DFT results

[DD-r2SCAN] zinc telluride, Al–Al complex (Al_Zn–Al_Zn), lowest-energy configuration for each charge state (remark: not checked against measurements): relaxation volume (charge 0) = 7.9 Å³, slope of the formation energy with tensile biaxial strain in the (001) plane (charge 0, minimum over orientations) = -35 meV/%, slope of the formation energy with tensile biaxial strain in the (001) plane (charge 0, maximum over orientations) = 1 meV/%, slope of the formation energy with tensile strain under uniaxial stress along [110] (charge 0, minimum over orientations) = -34 meV/%, slope of the formation energy with tensile strain under uniaxial stress along [110] (charge 0, maximum over orientations) = 8 meV/%
[HSE06] 4H-silicon carbide, vacancy–Ti complex (V_C–Ti_Si), lowest-energy configuration for each charge state (remark: the spin is unsure; not checked against measurements): relaxation volume (charge 0) = 0.3 Å³, slope of the formation energy with tensile biaxial strain in the (001) plane (charge 0) = 73 meV/%, slope of the formation energy with tensile strain under uniaxial stress along [100] (charge 0, minimum over orientations) = -6 meV/%, slope of the formation energy with tensile strain under uniaxial stress along [100] (charge 0, maximum over orientations) = 99 meV/%
[DD-r2SCAN] ferroelectric orthorhombic hafnium oxide, Sc–C complex (Sc_Hf–C_O), lowest-energy configuration for each charge state (remark: not checked against measurements): relaxation volume (charge +2, Fermi level at the valence band top) = 4.4 Å³, relaxation volume (charge +2, Fermi level at the conduction band bottom) = 8.1 Å³
[HSE06] alpha-quartz germanium dioxide, interstitial Ag atom (Ag_i), most stable configuration on the diffusion path (remark: not checked against measurements): relaxation volume (charge +1, Fermi level at the valence band top) = 16.0 Å³, relaxation volume (charge +1, Fermi level at the conduction band bottom) = 25.0 Å³
[r2SCAN] gallium nitride, Mn–Cd complex (Mn_Ga–Cd_Ga), lowest-energy configuration for each charge state (remark: not checked against measurements): relaxation volume (charge -1, Fermi level at the valence band top) = 9.5 Å³, relaxation volume (charge -1, Fermi level at the conduction band bottom) = 3.8 Å³, slope of the formation energy with tensile biaxial strain in the (001) plane (charge -1, Fermi level at the valence band top) = -176 meV/%, slope of the formation energy with tensile strain under uniaxial stress along [100] (charge -1, Fermi level at the valence band top, minimum over orientations) = -77 meV/%, slope of the formation energy with tensile strain under uniaxial stress along [100] (charge -1, Fermi level at the valence band top, maximum over orientations) = -51 meV/%
[r2SCAN] diamond-cubic Ge in Fd-3m, Bi on Ge's site next to C on Ge's site, in its lowest form at each charge: relaxation volume (charge 0) = -5.6 Å³, slope of the formation energy with tensile biaxial strain in the (001) plane (charge 0) = 33 meV/%, slope of the formation energy with tensile strain under uniaxial stress along [110] (charge 0, minimum over orientations) = -18 meV/%, slope of the formation energy with tensile strain under uniaxial stress along [110] (charge 0, maximum over orientations) = 50 meV/%
[DD-r2SCAN] gallium phosphide, Si–Si complex (Si_Ga–Si_Ga), lowest-energy configuration for each charge state (remark: the pair may not be bound; not checked against measurements): relaxation volume (charge +2, Fermi level at the valence band top) = -4.7 Å³, relaxation volume (charge +2, Fermi level at the conduction band bottom) = -10.4 Å³, slope of the formation energy with tensile biaxial strain in the (001) plane (charge +2, Fermi level at the valence band top, minimum over orientations) = 28 meV/%, slope of the formation energy with tensile biaxial strain in the (001) plane (charge +2, Fermi level at the valence band top, maximum over orientations) = 35 meV/%, slope of the formation energy with tensile strain under uniaxial stress along [110] (charge +2, Fermi level at the valence band top, minimum over orientations) = 14 meV/%, slope of the formation energy with tensile strain under uniaxial stress along [110] (charge +2, Fermi level at the valence band top, maximum over orientations) = 18 meV/%
[r2SCAN] gallium arsenide, Zn–Ga complex (Zn_Ga–Ga_As), lowest-energy configuration for each charge state: relaxation volume (charge -1, Fermi level at the valence band top) = 5.6 Å³, relaxation volume (charge -1, Fermi level at the conduction band bottom) = -12.1 Å³, slope of the formation energy with tensile biaxial strain in the (001) plane (charge -1, Fermi level at the valence band top) = -29 meV/%, slope of the formation energy with tensile strain under uniaxial stress along [110] (charge -1, Fermi level at the valence band top, minimum over orientations) = -47 meV/%, slope of the formation energy with tensile strain under uniaxial stress along [110] (charge -1, Fermi level at the valence band top, maximum over orientations) = 19 meV/%
[DD-r2SCAN] cubic yttrium oxide, F–Al complex (F_O–Al_Y), lowest-energy configuration for each charge state (remark: not checked against measurements): relaxation volume (charge -1, Fermi level at the valence band top) = 1.5 Å³, relaxation volume (charge -1, Fermi level at the conduction band bottom) = -3.1 Å³, slope of the formation energy with tensile biaxial strain in the (001) plane (charge -1, Fermi level at the valence band top, minimum over orientations) = -33 meV/%, slope of the formation energy with tensile biaxial strain in the (001) plane (charge -1, Fermi level at the valence band top, maximum over orientations) = 5 meV/%, slope of the formation energy with tensile strain under uniaxial stress along [110] (charge -1, Fermi level at the valence band top, minimum over orientations) = -73 meV/%, slope of the formation energy with tensile strain under uniaxial stress along [110] (charge -1, Fermi level at the valence band top, maximum over orientations) = 68 meV/%
[HSE06] cubic BAs in F-43m, Sb on B's site, in its lowest form at each charge (remark: not checked against measurements): relaxation volume (charge 0) = 24.6 Å³, slope of the formation energy with tensile biaxial strain in the (001) plane (charge 0) = -340 meV/%, slope of the formation energy with tensile strain under uniaxial stress along [110] (charge 0, minimum over orientations) = -199 meV/%, slope of the formation energy with tensile strain under uniaxial stress along [110] (charge 0, maximum over orientations) = -135 meV/%
[HSE06] silicon, Sb–Au complex (Sb_Si–Au_Si), lowest-energy configuration for each charge state (remark: the spin is unsure): relaxation volume (charge +1, Fermi level at the valence band top) = 14.8 Å³, relaxation volume (charge +1, Fermi level at the conduction band bottom) = 12.0 Å³, slope of the formation energy with tensile biaxial strain in the (001) plane (charge +1, Fermi level at the valence band top, minimum over orientations) = -152 meV/%, slope of the formation energy with tensile biaxial strain in the (001) plane (charge +1, Fermi level at the valence band top, maximum over orientations) = -38 meV/%, slope of the formation energy with tensile strain under uniaxial stress along [110] (charge +1, Fermi level at the valence band top, minimum over orientations) = -98 meV/%, slope of the formation energy with tensile strain under uniaxial stress along [110] (charge +1, Fermi level at the valence band top, maximum over orientations) = 44 meV/%
[DD-r2SCAN] MgO in Fm-3m, Ga on Mg's site next to Li on Mg's site, in its lowest form at each charge (remark: not checked against measurements): relaxation volume (charge +1, Fermi level at the valence band top) = -0.3 Å³, relaxation volume (charge +1, Fermi level at the conduction band bottom) = 10.0 Å³
[HSEsol] rutile tin dioxide in #136, Sb–Ga complex (Sb_Sn–Ga_Sn), lowest-energy configuration for each charge state (remark: not checked against measurements): relaxation volume (charge 0) = -7.3 Å³, slope of the formation energy with tensile biaxial strain in the (001) plane (charge 0) = 91 meV/%, slope of the formation energy with tensile strain under uniaxial stress along [100] (charge 0) = 18 meV/%
[DD-r2SCAN] α-alumina in #167, interstitial Fe atom (Fe_i), lowest-energy configuration for each charge state (remark: not checked against measurements): relaxation volume (charge +3, Fermi level at the valence band top) = 12.9 Å³, relaxation volume (charge +3, Fermi level at the conduction band bottom) = 37.0 Å³
[r2SCAN] A-type lanthanum oxide, Si–N complex (Si_La–N_O), lowest-energy configuration for each charge state (remark: not checked against measurements): relaxation volume (charge +2, Fermi level at the valence band top) = -2.9 Å³, relaxation volume (charge +2, Fermi level at the conduction band bottom) = -2.4 Å³, slope of the formation energy with tensile biaxial strain in the (001) plane (charge +2, Fermi level at the valence band top) = 221 meV/%, slope of the formation energy with tensile strain under uniaxial stress along [100] (charge +2, Fermi level at the valence band top, minimum over orientations) = -50 meV/%, slope of the formation energy with tensile strain under uniaxial stress along [100] (charge +2, Fermi level at the valence band top, maximum over orientations) = 105 meV/%
[HSE06] cadmium telluride, Na on the Cd site (Na_Cd), lowest-energy configuration for each charge state (remark: not checked against measurements): relaxation volume (charge -1, Fermi level at the valence band top) = 7.8 Å³, relaxation volume (charge -1, Fermi level at the conduction band bottom) = -6.0 Å³, slope of the formation energy with tensile biaxial strain in the (001) plane (charge -1, Fermi level at the valence band top) = -13 meV/%, slope of the formation energy with tensile strain under uniaxial stress along [110] (charge -1, Fermi level at the valence band top) = -7 meV/%